Calculated properties

We ran r²SCAN+rVV10 on the band of the Si-H stretch of SiH bonded to three Si (2 modes per cell) at the reacting site before the step Si-H* + MoO2Cl2 → Si-MoO2Cl* + HCl on (2×1)-reconstructed Si(100) surface with each dimer atom capped by a single H (lateral cell size 1.2 nm²) and found that its harmonic wavenumber (intensity-weighted mean) is 2156 cm-1, its anharmonic wavenumber (Morse estimate) is 2075 cm-1 and its harmonic wavenumber with D in place of H is 1551 cm-1.

When the band of the Si-O stretch of O bonded to two Al and Si (mixed with the skeletal bend at Si bonded to three C and O; one mode per cell) at the reacting site after the step O-H* + SiMe3(NMe2) → O-SiMe3* + HNMe2 on hydroxylated α-Al2O3(0001) with a bridging OH density of 15.3 nm⁻² (lateral cell size 1.4 nm²) is calculated with rev-vdW-DF2 (remark: such values missed their lab check in r2SCAN+rVV10; the product may have lower forms), the harmonic wavenumber is 882 cm-1.

When a H interstitial neighboring Zr-site Y in HfZrO4 (#7) (polar orthorhombic phase, Hf and Zr in alternate (001) planes, charge 0, C1 symmetry, local vibrational mode: the 3rd highest of 3, a bend or wag of H across its bond to O) is calculated with RPBE at r²SCAN's lattice (remark: may lie within the host's longitudinal optical band), the harmonic wavenumber is 802 cm-1.

When a gain peak (mostly the N-H stretch of hydrogen-bonded NH2 bonded to two Si) in the infrared difference spectrum (after less before, reacting groups only, field normal to the surface, 20 cm-1 line width) of the step N-H* + MoF6 → N-MoF5* + HF on (0001) surface of β-Si3N4 bearing 6.0 NH2 and 6.0 NH per square nanometer (lateral cell size 1.5 nm²) is calculated with r²SCAN+rVV10 (remark: such values missed their lab check in r2SCAN+rVV10; the product may have lower forms), the harmonic wavenumber is 3005 cm-1.

We ran RPBE at r²SCAN's lattice on Si-site Ge neighboring Si-site C in α-quartz SiO2 (charge 0, C1 symmetry, local vibrational mode: the 2nd highest of 5, in a phonon gap) (remark: its lab check passed, but had no case like this) and found that its harmonic wavenumber is 954 cm-1.

When the band of the rock of GeH3 bonded to Ge (2 modes per cell) at the reacting site before the step GeH3* → GeH* + H2(g) (at the two atoms of one dimer (Ge-GeH3 and Ge-H)) on Ge(001)-2×1 with adsorbed H on all spectator sites (lateral cell size 2.6 nm²) is calculated with r²SCAN+rVV10, the harmonic wavenumber (intensity-weighted mean) is 449 cm-1 and the harmonic wavenumber with D in place of H is 330 cm-1.

We ran RPBE at r²SCAN's lattice on a N interstitial neighboring a C self-interstitial in 4H-SiC (4H polytype, charge +1, Cs symmetry, local vibrational mode: the 2nd highest of 5) and found that its harmonic wavenumber is 1366 cm-1.

We ran PBEsol at r²SCAN's lattice on an As vacancy neighboring As-site N in zinc-blende GaAs (#216) (charge -1, C1 symmetry, local vibrational mode: the 3rd highest of 3) and found that its harmonic wavenumber (64-site cell, one k-point) is 403 cm-1.

We ran ωB97X-D3(BJ) on gaseous SnClBr⁻ (doublet, anion of: bromochlorotin) and found that its harmonic wavenumber (mode 1 of 3 in ascending order) is 83 cm-1, its harmonic wavenumber (mode 2 of 3 in ascending order) is 199 cm-1 and its harmonic wavenumber (mode 3 of 3 in ascending order) is 282 cm-1.

We ran rev-vdW-DF2 on the band of the bend of OH bonded to two Hf (the higher in wavenumber of 2 such; 2 modes per cell) at the reacting site before the step O-H* + HfBr4 → O-HfBr3* + HBr on hydroxyl-terminated monoclinic HfO2(-111) with 2.3 terminal and 2.3 bridged OH per nm² (lateral cell size 1.3 nm²) (remark: such values missed their lab check in r2SCAN+rVV10) and found that its harmonic wavenumber (intensity-weighted mean) is 1075 cm-1.

We ran ωB97X-D3(BJ) on gaseous MoCl2I⁻ (quintet, anion of: dichloroiodomolybdenum) and found that its harmonic wavenumber (mode 1 of 6 in ascending order) is 22 cm-1, its harmonic wavenumber (mode 2 of 6 in ascending order) is 74 cm-1, its harmonic wavenumber (mode 3 of 6 in ascending order) is 84 cm-1, its harmonic wavenumber (mode 4 of 6 in ascending order) is 217 cm-1, its harmonic wavenumber (mode 5 of 6 in ascending order) is 304 cm-1 and its harmonic wavenumber (mode 6 of 6 in ascending order) is 334 cm-1.

We ran ωB97X-D3(BJ) on gaseous HfFCl⁻ (doublet, anion of: chlorofluorohafnium) and found that its harmonic wavenumber (mode 1 of 4 in ascending order) is 35 cm-1, its harmonic wavenumber (mode 2 of 4 in ascending order) is 40 cm-1, its harmonic wavenumber (mode 3 of 4 in ascending order) is 297 cm-1 and its harmonic wavenumber (mode 4 of 4 in ascending order) is 555 cm-1.

When Zr-site Si in monoclinic ZrO2 (#14) (charge 0, C1 symmetry, local vibrational mode: the 2nd highest of 3) is calculated with RPBE at r²SCAN's lattice (remark: its lab check passed, but had no case like this; the structure may be metastable in r2SCAN), the harmonic wavenumber is 823 cm-1.

We ran ωB97X-D3(BJ) on gaseous Ni(CO) (name: carbonylnickel) and found that its harmonic wavenumber (mode 1 of 4 in ascending order) is 354 cm-1, its harmonic wavenumber (mode 2 of 4 in ascending order) is 355 cm-1, its harmonic wavenumber (mode 3 of 4 in ascending order) is 586 cm-1 and its harmonic wavenumber (mode 4 of 4 in ascending order) is 2127 cm-1.

When interstitial O in C (Fd-3m) (charge 0, C2 symmetry, further mode above the host's phonon bands: the 2nd highest of 2, largest on a C with 4 C as neighbours) is calculated with DFT (r2SCAN), the harmonic wavenumber is 1437 cm-1.

We ran HSE06 at r²SCAN's lattice on interstitial F in wurtzite GaN (P63mc) (charge +1, C1 symmetry, local vibrational mode: the 2nd highest of 2, in a phonon gap) (remark: its lab check passed, but had no case like this) and found that its harmonic wavenumber is 425 cm-1.